Computed values

Compound & Theory & Remark & ΔH‡(298 K), single step [kJ mol⁻¹] \\
\hline
gas-phase reaction IrO2 → Ir + O2 & r2SCAN+rVV10//PBE0-D3(BJ) & the same calculation in ωB97M-V missed its lab check on main-group barriers; the saddle lies below the separated products & 431.7 \\
gas-phase reaction AlH(CH3)F → AlF + CH4 & r2SCAN+rVV10//PBE0-D3(BJ) & the same calculation in ωB97M-V missed its lab check on main-group barriers & 311.6 \\